DFT results

r²SCAN+rVV10 gives the reaction N (adatom) + As (top layer) → N (top layer) + As (adatom) (incorporation of an adatom) on clean AlAs(110) surface (A = 1.36 nm² per surface cell) (remark: includes a rearrangement of the surface) a Bader charge of the N atom in the top layer of -2.42 e.